First-principles data

Cu [Fm-3m], cleavage along a (111) plane doped with Pd at Cu sites, Pd coverage 4.52 atoms nm⁻² or 1 per 4 primitive 1×1 cells, no net cell charge, cleavage through a 2.06 Å interlayer gap
functional: DFT-r2SCAN
remark: not checked against measurements
change in work of separation per Pd solute atom vs. the undoped crystal, without surface relaxation: -0.13 eV
theoretical cohesive strength for rigid-block separation: 21.7 GPa
change in peak cohesive stress (σ_max − σ_max,pure)/σ_max,pure: -2.5 %

Co [P63/mmc], cleavage along a (0001) plane doped with Pd at Co sites, Pd coverage 4.78 atoms nm⁻² or 1 per 4 primitive 1×1 cells, no net cell charge, cleavage through a 1.98 Å interlayer gap
functional: DFT-PBEsol
remark: not checked against measurements
change in work of separation per Pd solute atom vs. the undoped crystal, without surface relaxation: -0.54 eV
theoretical cohesive strength for rigid-block separation: 34.1 GPa
change in peak cohesive stress (σ_max − σ_max,pure)/σ_max,pure: -6.0 %